formula, space group, theory, remark, heat of formation [eV per atom], measured
TlBiTe2 (thallium bismuth telluride), "R-3m, #166", WC, doubtful: it includes the strain energy of another functional's geometry, -0.24, -
t-hafnia, -, PW91, doubtful: it includes the strain energy of another functional's geometry, -3.56, "HfO2 (monoclinic, P21/c): formation enthalpy = -1144 kJ/mol, or -3.953 eV/atom"
Si4GeSn3, "R3m, #160", LDA, -, 0.14, -
Mg3Cd4, "C2/m, #12", PET-OMat-S (machine-learned potential), -, -0.07, -
A-type yttria, "P-3m1, #164", PBEsol, -, -3.65, "Y2O3 (cubic, Ia-3): formation enthalpy = -455.4 kcal/mol, or -3.95 eV/atom (298 K)"
Zn4Se2STe, "Pm, #6", optB88-vdW, -, -0.61, -
Cs2PdCl6, Fm-3m, LDA, -, -1.57, -
SnO2, P6222, SevenNet-l3i5 (machine-learned potential), -, -1.24, "SnO2 (tetragonal, P42/mnm): formation enthalpy = -577.63 kJ/mol, or -1.9956 eV/atom (298 K)"